{"formula": "amorphous InGaZnO4 (cooled at 270 K/ps)", "case": "O atom (bonded to 1 In, 1 Ga and 1 Zn; 2.78 Å from the defect) at an O vacancy (charge +2; the missing O was bonded to 2 In and 2 Zn; nearest metals In at 2.4 Å, Zn at 2.4 Å, In at 2.4 Å, Zn at 2.5 Å and Zn at 3.2 Å)", "xc": "LAK on r2SCAN geometries", "remark": "such values missed their lab check; a learned potential made the glass", "¹⁷O quadrupolar coupling constant C_Q [MHz]": 4.90}